DFT results

ScAg2Zn (space group I-4m2) was studied in r2SCAN, where its ⟨q_Bader⟩(Sc) equals 1.55 e, its ⟨q_Bader⟩(Ag) equals -0.62 e and its ⟨q_Bader⟩(Zn) equals -0.30 e. ScMg2 (space group P6/mmm) was studied in r2SCAN, where its ⟨q_Bader⟩(Sc) equals 0.25 e. Within r2SCAN, V4Rh5Pt4 (space group I4/m) is found to have a ⟨q_Bader⟩(V) of 1.30 e, a ⟨q_Bader⟩(Rh) of -0.45 e and a ⟨q_Bader⟩(Pt) of -0.74 e. Within r2SCAN, Mg3Ga8 (space group C2/m) is found to have a ⟨q_Bader⟩(Mg) of 1.55 e and a ⟨q_Bader⟩(Ga) of -0.58 e. Fr2ThF7 (space group C2/c) was studied in r2SCAN, where its ⟨q_Bader⟩(Fr) equals 0.95 e, its ⟨q_Bader⟩(Th) equals 3.04 e and its ⟨q_Bader⟩(F) equals -0.71 e. Within r2SCAN, Mg2Zn15Ga2 (space group R-3m) is found to have a ⟨q_Bader⟩(Mg) of 1.60 e, a ⟨q_Bader⟩(Zn) of -0.20 e and a ⟨q_Bader⟩(Ga) of -0.11 e. Ba8PN3Br4 (space group R-3m) was studied in r2SCAN+rVV10, where its ⟨q_Bader⟩(Ba) equals 1.34 e, its ⟨q_Bader⟩(P) equals -1.80 e, its ⟨q_Bader⟩(N) equals -1.88 e and its ⟨q_Bader⟩(Br) equals -0.83 e. In12SnBi7 (space group R-3) was studied in r2SCAN+rVV10, where its ⟨q_Bader⟩(In) equals 0.16 e, its ⟨q_Bader⟩(Sn) equals 0.23 e and its ⟨q_Bader⟩(Bi) equals -0.31 e. Li5NpO6 (space group C2/m) was studied in r2SCAN, where its ⟨q_Bader⟩(Li) equals 0.90 e, its ⟨q_Bader⟩(Np) equals 2.84 e and its ⟨q_Bader⟩(O) equals -1.22 e. Within r2SCAN, CaY3Ir8 (space group R3m) is found to have a ⟨q_Bader⟩(Ca) of 1.35 e, a ⟨q_Bader⟩(Y) of 1.75 e and a ⟨q_Bader⟩(Ir) of -0.83 e. C14H20N4S (space group P21) was studied in r2SCAN+rVV10, where its ⟨q_Bader⟩(C) equals 0.22 e, its ⟨q_Bader⟩(H) equals 0.06 e, its ⟨q_Bader⟩(N) equals -1.03 e and its ⟨q_Bader⟩(S) equals -0.17 e. ZrPdZn (space group P63/mmc) was studied in r2SCAN, where its ⟨q_Bader⟩(Zr) equals 1.32 e, its ⟨q_Bader⟩(Pd) equals -1.16 e and its ⟨q_Bader⟩(Zn) equals -0.16 e. Within r2SCAN, YPt2O6 (space group P-31m) is found to have a ⟨q_Bader⟩(Y) of 2.33 e, a ⟨q_Bader⟩(Pt) of 1.75 e and a ⟨q_Bader⟩(O) of -0.97 e. Within r2SCAN+U, Ba8Mn8O23 (space group Amm2) is found to have a ⟨q_Bader⟩(Ba) of 1.62 e, a ⟨q_Bader⟩(Mn) of 1.87 e and a ⟨q_Bader⟩(O) of -1.22 e. Cs3Cu2Cl5 (space group Pnma) was studied in r2SCAN+rVV10, where its ⟨q_Bader⟩(Cs) equals 0.86 e, its ⟨q_Bader⟩(Cu) equals 0.56 e and its ⟨q_Bader⟩(Cl) equals -0.74 e. C32H22As2N4O2 (space group P-1) was studied in r2SCAN+rVV10, where its ⟨q_Bader⟩(C) equals 0.05 e, its ⟨q_Bader⟩(H) equals 0.08 e, its ⟨q_Bader⟩(As) equals 2.01 e, its ⟨q_Bader⟩(O) equals -1.19 e and its ⟨q_Bader⟩(N) equals -1.28 e. CaZn3O4 (space group Cm) was studied in r2SCAN, where its ⟨q_Bader⟩(Ca) equals 1.52 e, its ⟨q_Bader⟩(Zn) equals 1.26 e and its ⟨q_Bader⟩(O) equals -1.32 e. Within r2SCAN+rVV10, CaPaCl6 (space group R-3) is found to have a ⟨q_Bader⟩(Ca) of 1.62 e, a ⟨q_Bader⟩(Pa) of 2.52 e and a ⟨q_Bader⟩(Cl) of -0.69 e. LiBa4AuO6 (space group Cmcm) was studied in r2SCAN, where its ⟨q_Bader⟩(Li) equals 0.89 e, its ⟨q_Bader⟩(Ba) equals 1.51 e, its ⟨q_Bader⟩(Au) equals 0.94 e and its ⟨q_Bader⟩(O) equals -1.31 e. Within r2SCAN, Ca3RhPd (space group Fmmm) is found to have a ⟨q_Bader⟩(Ca) of 1.24 e, a ⟨q_Bader⟩(Rh) of -2.03 e and a ⟨q_Bader⟩(Pd) of -1.71 e. C16H8Cl2CuN2O4 (space group P21) was studied in r2SCAN+rVV10, where its ⟨q_Bader⟩(N) equals -1.33 e, its ⟨q_Bader⟩(H) equals 0.12 e, its ⟨q_Bader⟩(Cu) equals 1.13 e, its ⟨q_Bader⟩(C) equals 0.36 e, its ⟨q_Bader⟩(O) equals -1.18 e and its ⟨q_Bader⟩(Cl) equals -0.24 e. LaFeWO6 (space group Pc) was studied in r2SCAN+U, where its ⟨q_Bader⟩(La) equals 2.20 e, its ⟨q_Bader⟩(Fe) equals 1.98 e, its ⟨q_Bader⟩(W) equals 3.20 e and its ⟨q_Bader⟩(O) equals -1.23 e. Ba2SrCaSb2O (space group Immm) was studied in r2SCAN+rVV10, where its ⟨q_Bader⟩(Ba) equals 1.31 e, its ⟨q_Bader⟩(Sr) equals 1.39 e, its ⟨q_Bader⟩(Ca) equals 1.43 e, its ⟨q_Bader⟩(Sb) equals -1.96 e and its ⟨q_Bader⟩(O) equals -1.53 e. Within r2SCAN, YNi4Sn (space group F-43m) is found to have a ⟨q_Bader⟩(Y) of 1.59 e, a ⟨q_Bader⟩(Ni) of -0.42 e and a ⟨q_Bader⟩(Sn) of 0.08 e. TiCuP2 (space group P4/nmm) was studied in r2SCAN, where its ⟨q_Bader⟩(Ti) equals 1.52 e, its ⟨q_Bader⟩(Cu) equals 0.20 e and its ⟨q_Bader⟩(P) equals -0.86 e. Ba2MgRh4Sb3 (space group P-4m2) was studied in r2SCAN, where its ⟨q_Bader⟩(Ba) equals 1.24 e, its ⟨q_Bader⟩(Mg) equals 1.50 e, its ⟨q_Bader⟩(Rh) equals -0.92 e and its ⟨q_Bader⟩(Sb) equals -0.10 e. Within r2SCAN, Y2Ni4PdGa3 (space group P-4m2) is found to have a ⟨q_Bader⟩(Y) of 1.73 e, a ⟨q_Bader⟩(Ni) of -0.59 e, a ⟨q_Bader⟩(Pd) of -0.74 e and a ⟨q_Bader⟩(Ga) of -0.12 e. RhPtZn4 (space group C2/m) was studied in r2SCAN, where its ⟨q_Bader⟩(Rh) equals -0.62 e, its ⟨q_Bader⟩(Pt) equals -0.99 e and its ⟨q_Bader⟩(Zn) equals 0.40 e. Within r2SCAN+rVV10, CuAlI2Cl2 (space group C2) is found to have a ⟨q_Bader⟩(Cu) of 0.51 e, a ⟨q_Bader⟩(Al) of 2.33 e, a ⟨q_Bader⟩(I) of -0.62 e and a ⟨q_Bader⟩(Cl) of -0.80 e. Ca2Cu4AuGe3 (space group P-4m2) was studied in r2SCAN, where its ⟨q_Bader⟩(Ca) equals 1.43 e, its ⟨q_Bader⟩(Cu) equals -0.19 e, its ⟨q_Bader⟩(Au) equals -0.73 e and its ⟨q_Bader⟩(Ge) equals -0.45 e. K2TlInBr6 (space group R3) was studied in r2SCAN+rVV10, where its ⟨q_Bader⟩(K) equals 0.86 e, its ⟨q_Bader⟩(Tl) equals 0.69 e, its ⟨q_Bader⟩(In) equals 1.53 e and its ⟨q_Bader⟩(Br) equals -0.66 e. Within r2SCAN, YbCuAs2 (space group P4/nmm) is found to have a ⟨q_Bader⟩(Yb) of 1.50 e, a ⟨q_Bader⟩(Cu) of 0.10 e and a ⟨q_Bader⟩(As) of -0.80 e.